B3LYP-D4/C-PCM with no outer waters predicts that Pt(C$_{10}$H$_{12}$N$_2$O$_8$)²⁻ (aq) (square planar, singlet, ligand bound by 2 amine N and 2 carboxyl O; ligand, in any protonation state: ethylenediaminetetraacetate) has a zero-point energy (ZPE) of 625.9 kJ/mol and a CN_Pt of 4.